DFT results

Calculations on Ac2Bi3LaTe2 (#139) (wavelength: 633, thickness: 10) with PBEsol, from the optical spectrum yield an intraband plasma frequency of 4.21 eV.
With r2SCAN+rVV10, we obtain for F12P2Se3Tl2 (#1) a density ρ of 4.64 g/cm3, an energy above the lowest-energy combination of other phases of 31 meV/atom and a cohesion energy of 3.88 eV/atom.